First-principles data

crystal, symmetry, theory, result, observed
Zr2B3, Cmcm, DFT-r2SCAN, volumetric mass density 6.17 g/cm³; E_compound − E_competing phases 28 meV per atom; energy of cohesion 6.92 eV/atom; DOS at the Fermi level 0.35 per eV per atom, -
LiNb2Zn, P4/nmm, DFT-PBEsol, volumetric mass density 6.47 g/cm³; E_compound − E_competing phases 112 meV per atom; DOS at the Fermi level 0.76 per eV per atom, -
FeSc3O6, Ia-3, r²SCAN+U, volumetric mass density 4.12 g/cm³, -
CsRbInSb2, Cmcm, r²SCAN+rVV10, volumetric mass density 4.59 g/cm³; E_compound − E_competing phases 31 meV per atom; energy of cohesion 2.50 eV/atom, -
pyrite-type SnO2, Pa-3, DFT-r2SCAN, volumetric mass density 7.54 g/cm³; E_compound − E_competing phases 99 meV per atom; energy of cohesion 4.75 eV/atom, "SnO2 (phase not stated): density 6950 kg/m³ (tetragonal); SnO2 (tetragonal, P42/mnm): cohesive energy 4.7372 eV per atom (0 K)"
Ca2Cu3Zn14, R-3m, DFT-r2SCAN, volumetric mass density 6.80 g/cm³; E_compound − E_competing phases -4 meV per atom; energy of cohesion 2.15 eV/atom; DOS at the Fermi level 0.31 per eV per atom, -
TiW4, R-3m, DFT-r2SCAN, volumetric mass density 16.44 g/cm³; E_compound − E_competing phases -11 meV per atom; energy of cohesion 7.40 eV/atom; DOS at the Fermi level 0.41 per eV per atom, -
HgAlSbTe, Pmm2, DFT-r2SCAN, volumetric mass density 6.11 g/cm³; energy of cohesion 2.42 eV/atom, -
ZnCo2Se4, Fd-3m, r²SCAN+rVV10, volumetric mass density 6.49 g/cm³; E_compound − E_competing phases 20 meV per atom; energy of cohesion 3.68 eV/atom, -
RbZnP, Cmce, r²SCAN+rVV10, volumetric mass density 3.70 g/cm³; energy of cohesion 2.55 eV/atom, -
AgScSe2, R3m, r²SCAN+rVV10, volumetric mass density 5.51 g/cm³; E_compound − E_competing phases 25 meV per atom; energy of cohesion 4.46 eV/atom, "AgScSe2 (orthorhombic, AgErSe2 type, P212121): density 5.33 g/cm³ (X-ray density)"
Y3Te2Se2, Cmmm, r²SCAN+rVV10, volumetric mass density 5.40 g/cm³; E_compound − E_competing phases 15 meV per atom; energy of cohesion 5.26 eV/atom; DOS at the Fermi level 0.29 per eV per atom, -